The etch step (*O)Si(OH)3 + H2O(g) → *OH + Si(OH)4(g) (H2O breaking the last Si-O back bond, with a neighbouring group of the surface as the proton's relay; once the site has reacted with 2 H2O) on OH-terminated amorphous SiO₂ (4.1 OH nm⁻²) (reaction site: Si, initial bonds to O: 1.61, 1.61, 1.63 and 1.65 Å, bond broken: 1.63 Å, cell area: 1.45 nm²) was studied in HSE06-D3(BJ)//r²SCAN+rVV10 with a CCSD(T) cluster correction (remark: not checked against measurements; one patch of a glass that a learned potential made; one site of one small amorphous model; the surface is metastable, as it has a lower form), where its reactant adsorption energy (negative if bound) equals -0.65 eV, its ΣE(isolated products) − ΣE(isolated reactants) equals 0.88 eV, its reaction energy before product desorption (relative to isolated reactants) equals -0.17 eV and its desorption energy of the gas-phase product equals 1.05 eV.

Within RPBE//r²SCAN+rVV10, the reaction H2(g) + Cl* → H* + HCl(g) (exchange with a surface group; the two bonds swap partners) at a surface Ge atom next to Ge on Cl-terminated Si(001)-(2×1) (2.36 nm² slab cell) (remark: not checked against measurements) is found to have an adsorption energy before reaction (negative if bound) of 0.01 eV, an energy change on going from the separated reactants to the separated products of 0.29 eV, an energy of the adsorbed products relative to the separated reactants, before desorption of 0.31 eV and an E_des of the gaseous product of -0.01 eV.

The reaction (O)2Hf(NEtMe)2* + H2O → (O)2Hf(NEtMe)(OH)* + HNEtMe (co-reactant's ligand exchange; following O-H* + Hf(NEtMe)4 → O-Hf(NEtMe)3* + HNEtMe and then O-H* + O-Hf(NEtMe)3* → (O)2Hf(NEtMe)2* + HNEtMe; the grafted Hf is bonded to three O of the surface) on hydroxylated monoclinic HfO₂(1̄11) with 2.3 terminal and 2.3 bridging OH/nm² (1.31 nm² slab cell) was studied in HSE06-D3(BJ)//r²SCAN+rVV10 (remark: not checked against measurements), where its adsorption energy before reaction (negative if bound) equals -1.26 eV, its energy change on going from the separated reactants to the separated products equals 0.15 eV, its E_rxn at the most stable site found (separated products vs. separated reactants) equals -0.58 eV, its energy of the adsorbed products relative to the separated reactants, before desorption equals -1.21 eV and its E_des of the gaseous product equals 1.36 eV.

Within rev-vdW-DF2//r²SCAN+rVV10, the etch step (*Si)SiI3 + H(g) → *Si• + SiHI3(g) (H• breaking the last Si-Si back bond) on Si(111):H with one H per top Si (lateral cell area of 1.15 nm²) (remark: not checked against measurements) is found to have an adsorption energy before reaction (negative if bound) of -0.08 eV, an energy change of reaction, separated reactants to products after desorption of -0.88 eV, a ΔE from separated reactants to adsorbed products, prior to desorption of -1.33 eV and a desorption energy (E_des) of the gas-phase product of 0.45 eV.

Within r²SCAN+rVV10, the ligand transfer F* + SiCl4 → Cl* + SiFCl3, which hands Cl to a top Ti atom (originally bonded to 4 O and 2 F) on anatase TiO₂(101) fluorinated to 10.3 F per nm² (lateral cell area of 1.16 nm²) (remark: not checked against measurements) is found to have an adsorption energy before reaction (negative if bound) of -0.36 eV, an energy change of reaction, separated reactants to products after desorption of -0.33 eV, a ΔE from separated reactants to adsorbed products, prior to desorption of -0.70 eV and a desorption energy (E_des) of the gas-phase product of 0.37 eV.

Within HSE06-D3(BJ)//r²SCAN+rVV10 with a ωB97M-V cluster correction, the reaction SiH4(g) + Cl* → H* + SiH3Cl(g) (exchange with a surface group; the two bonds swap partners) at a surface Ge atom on Cl-covered Ge(111) (1.25 nm² cell) (remark: not checked against measurements) is found to have an adsorption energy before reaction (negative if bound) of -0.16 eV, an energy change on going from the separated reactants to the separated products of -0.25 eV, an energy of the adsorbed products relative to the separated reactants, before desorption of -0.53 eV and an E_des of the gaseous product of 0.28 eV.

The reaction C2H4(g) → C2H4* (addition to dangling bonds; one C atom bonds to each site) at an atom of a step's edge and a top atom bonded to it (bare Si and bare C) on H-covered 4H-SiC(0001̄) with bilayer steps, apart from the reacting sites (2.62 nm² slab cell) was studied in RPBE//r²SCAN+rVV10 (remark: not checked against measurements), where its adsorption energy before reaction (negative if bound) equals 0.18 eV and its reaction energy relative to the separated reactants equals -1.58 eV.

Within r²SCAN+rVV10, the etch step (*N)SiF3 + H2(g) → *NH + SiHF3(g) (H2 breaking the last Si-N back bond; once the site has reacted with 2 HF; the site also has a dative bond) on β-Si₃N₄(0001) (NH₂: 6.0 nm⁻², NH: 6.0 nm⁻²) (periodic slab with a lateral area of 1.50 nm²) (remark: not checked against measurements; the reference surface relaxed to a lower form) is found to have a reactant adsorption energy (negative if bound) of -0.07 eV, a ΣE(isolated products) − ΣE(isolated reactants) of 0.80 eV, a reaction energy before product desorption (relative to isolated reactants) of 0.19 eV and a desorption energy of the gas-phase product of 0.61 eV.